Simulation summary

compound, system, functional, remark, fraction of the CBM probability density in layer 2 from the bottom [%], fraction of the CBM probability density in layer 3 from the bottom [%]
a 3-layer stack of WSe2 in AbA BaB AbA stacking, "sites lettered from the bottom, anions in capitals", r2SCAN+rVV10, not checked against measurements, 49, 25